| formula | case | method | remark | result |
|---|---|---|---|---|
| Si(100)-(2×1), with one OH and one H on each dimer, and every OH on the same side of the row | reaction O-H* + ZrCl4 → O-ZrCl3* + HCl (first ligand exchange), 1.18 nm² cell | transition-state theory on rev-vdW-DF2//r2SCAN+rVV10 | r2SCAN+rVV10 missed its lab check on barriers | common logarithm of the reaction rate in s⁻¹ per open site under 1 Torr of reactant gas at 400 °C 4.4; lg(k/s⁻¹) for passage over the barrier from the adsorbed state at 100 °C 6.0; lg(k/s⁻¹) for passage over the barrier from the adsorbed state at 200 °C 7.4; lg(k/s⁻¹) for passage over the barrier from the adsorbed state at 300 °C 8.4; lg(k/s⁻¹) for passage over the barrier from the adsorbed state at 400 °C 9.0 |
| (101) surface of α-cristobalite SiO2 with 4.9 fluorine atoms per square nanometer | etch step (*O)3SiF + ClF3(g) → (*O)2SiF2 + *OClF2 (ClF3 breaking the Si-O back bond), 1.63 nm² cell | transition-state theory on RPBE//r2SCAN+rVV10 | r2SCAN+rVV10 missed its lab check on barriers; a lower path may exist | log10 of the elementary-step rate per free surface site in s⁻¹ from the gas at p = 1 Torr and T = 25 °C -20.3; log10 of the elementary-step rate per free surface site in s⁻¹ from the gas at p = 1 Torr and T = 250 °C -11.3; log10 of the elementary-step rate per free surface site in s⁻¹ from the gas at p = 1 Torr and T = 600 °C -6.4 |